DFT results

- BiSc5Se4 (Immm, orthorhombic): HSE06 calculated band gap 0.0 eV
- Mg2Ru3O8 (C2/m): HSE06 (remark: doubtful) calculated band gap 0.6 eV
- TaTl2SCl5 (I4mm, tetragonal): DD-RSH-CAM calculated band gap 4.1 eV
- Al8As3Sb5 (R3m, rhombohedral), R3m-ordered, unlike-pair fraction 12%: HSE06 calculated band gap 1.2 eV
- NbRuMo4 (Cmmm): WC calculated band gap 0.0 eV
- PdSr2H4 (I4/mmm, tetragonal), lattice parameters set to Ca2PdH4 values: HSE06 calculated band gap 1.5 eV
- SnHgAg2S3Se (Cm, monoclinic): LDA calculated band gap 0.0 eV
- TiHfGe (P4/nmm, tetragonal): HSEsol calculated band gap 0.0 eV